## IrRb<sub>2</sub>ClBr<sub>5</sub> [I4mm]
PET-OMat-S (machine-learned potential) results
volume: 33.3 Å3/atom

## In<sub>3</sub>PSb<sub>2</sub> [P-3m1], (11-20) face, 4.0 Å thick film
DFT-PBEsol results
average nearest-neighbor distance ⟨d<sub>NN</sub>⟩: 2.673 Å
distance between the top and bottom atomic planes of the slab: 3.605 Å
smallest interatomic separation: 2.561 Å

## PdNi3GeSi3 [R3]
DFT-r2SCAN results
cell length a: 6.454 Å
c: 8.208 Å

## Hf<sub>6</sub>IrPt intermetallic [Pm-3]
PET-MAD-S 1.6 (machine-learned potential) results
volume: 19.3 Å3/atom